[DFT (PBEsol)] Rh3BSn (P4/mbm): lowest optical-branch frequency at the BZ center (negative for an imaginary mode) = 67.95 cm-1
[DFT (PBEsol)] TaMnPt2 (I4/mmm): lowest optical-branch frequency at the BZ center (negative for an imaginary mode) = 111.0 cm-1
[MACE-MPA-0 (machine-learned potential)] Co4 Fe1 Pt5 (Pmmm): lowest optical-branch frequency at the BZ center (negative for an imaginary mode) = 49.50 cm-1
[PET-OMat-S (machine-learned potential)] Mo2 Si8 V1 W1 (Cmm2): lowest optical-branch frequency at the BZ center (negative for an imaginary mode) = 120.0 cm-1
[DFT (PBEsol)] Be2 P2 Sr1 (I4/mmm): lowest optical-branch frequency at the BZ center (negative for an imaginary mode) = 112.3 cm-1
[PET-OMat-S (machine-learned potential)] C2 Nb2 Ta1 (R-3m): lowest optical-branch frequency at the BZ center (negative for an imaginary mode) = 117.3 cm-1
[PET-OMat-S (machine-learned potential)] Ni3 Si4 Ti2 (P-3m1): lowest optical-branch frequency at the BZ center (negative for an imaginary mode) = 70.11 cm-1
[MACE-MPA-0 (machine-learned potential)] Ag1 Al1 Cu1 (I4mm): lowest optical-branch frequency at the BZ center (negative for an imaginary mode) = 123.8 cm-1
[PET-OMat-S (machine-learned potential)] Cr1 Mo1 Ta4 (P4/mmm): lowest optical-branch frequency at the BZ center (negative for an imaginary mode) = 45.55 cm-1
[DFT (PBEsol)] In2Al3P2As3 (Imm2): lowest optical-branch frequency at the BZ center (negative for an imaginary mode) = 43.39 cm-1
[SevenNet-l3i5 (machine-learned potential)] Al1 Rh2 Ta1 (I4/mmm): lowest optical-branch frequency at the BZ center (negative for an imaginary mode) = 64.54 cm-1
[SevenNet-0 (machine-learned potential)] BaRhIrSn2 (P4/nmm): lowest optical-branch frequency at the BZ center (negative for an imaginary mode) = 24.67 cm-1
[DFT (PBEsol)] As1 Sc1 Se1 (Pnma): lowest optical-branch frequency at the BZ center (negative for an imaginary mode) = 87.41 cm-1
[DFT (PBEsol)] Bi2 Pd1 Y6 (P-62m): lowest optical-branch frequency at the BZ center (negative for an imaginary mode) = 55.02 cm-1
[DFT (PBEsol)] As1 Ca2 N1 Zn1 (P2_1/m): lowest optical-branch frequency at the BZ center (negative for an imaginary mode) = 67.88 cm-1
[MACE-MPA-0 (machine-learned potential)] C2 Cs1 Pt1 Rb1 (P3m1): lowest optical-branch frequency at the BZ center (negative for an imaginary mode) = 31.05 cm-1